Calculated properties

According to r2SCAN, interstitial H near the interface of SiO2 on Si(001) under 1.5% biaxial compression (Δz = 8.3 Å into Si from interface 1, 2 Si bonded in the +1 state, 1 Si in the -1 state) (remark: one site in one model; shallow levels aren't counted) has a stable charge state q for E_F = E_V (Si) of 1 e and a stable charge state with the Fermi level at the conduction band minimum of Si of -1 e.
According to HSE06, a Si vacancy near the Si4O5N2/Si(001) interface (8.9 Å into the Si from interface 2, at a site bonded to 4 Si) (remark: one site in one model; shallow levels aren't counted; a nearby site is lower; a lower state of another sort isn't counted; the defect moves or rebonds away from this site; a broken-symmetry spin state) has a stable charge state q for E_F = E_V (Si) of 1 e and a stable charge state with the Fermi level at the conduction band minimum of Si of -2 e.
At the HISS level, a vacant O site near the interface of the HfO2/SiO2 stack on the (001) face of Si (site bound to 3 Hf in a-HfO2, 2.7 Å away from interface 2, the first between SiO2 and HfO2) (remark: one site in one model; shallow levels aren't counted; a lower structure may be missing) shows a stable charge state q for E_F = E_V (Si) of 2 e and a stable charge state with the Fermi level at the conduction band minimum of Si of 0.00 e.
At the HSE06 level, interstitial H near the interface of Hf0.5Zr0.5O2/SiO2 on Si(001) (0.3 Å into the amorphous SiO2 from interface 4, the lower (001) face of Si against SiO2, bonded to 1 O at charge +1, bonded to 1 Si at charge -1) (remark: one site in one model; shallow levels aren't counted; its depth differs with its charge) shows a stable charge state q for E_F = E_V (Si) of 1 e and a stable charge state with the Fermi level at the conduction band minimum of Si of -1 e.
At the HISS level, a Si vacancy near the interface of Si3N4 on Si(001) (2.5 Å into the Si from interface 2, at a site bonded to 4 Si) (remark: one site in one model; shallow levels aren't counted; includes a wider rearrangement of the stack) shows a stable charge state q for E_F = E_V (Si) of 0.00 e and a stable charge state with the Fermi level at the conduction band minimum of Si of -1 e.
According to HISS, a trivalent silicon defect bonded to three Si atoms near the interface of ZrO2/SiO2 on Si(001) (0.7 Å inside the Si from interface 4, where its bottom (001) surface meets SiO2) (remark: one site in one model; shallow levels aren't counted) has a stable charge state q for E_F = E_V (Si) of 1 e and a stable charge state with the Fermi level at the conduction band minimum of Si of -1 e.
According to r2SCAN, an O vacancy near the interface of Al2O3 on Si(001) (3.8 Å into the amorphous Al2O3 from interface 2, the lower (001) face of Si against Al2O3, at a site bonded to 3 Al) (remark: one site in one model; shallow levels aren't counted; includes a wider rearrangement of the stack; a lower structure may be missing) has a stable charge state q for E_F = E_V (Si) of 2 e and a stable charge state with the Fermi level at the conduction band minimum of Si of 0.00 e.